Computed values

1. In3Au4Ge [Pmm2]: DFT (r2SCAN) 5d-projected local density of states at the Fermi level per eV per gold atom 0.071, 5s-projected local density of states at the Fermi level per eV per indium atom 0.10, 5p-projected local density of states at the Fermi level per eV per indium atom 0.28, 4s-projected local density of states at the Fermi level per eV per germanium atom 0.066, 4p-projected local density of states at the Fermi level per eV per germanium atom 0.47
2. MgTlNaI4 [P2_1/m]: r2SCAN+rVV10 ⟨V_Bader⟩(Na) 11.3 Å^3, ⟨V_Bader⟩(Tl) 33.4 Å^3, ⟨V_Bader⟩(Mg) 6.9 Å^3, ⟨V_Bader⟩(I) 54.3 Å^3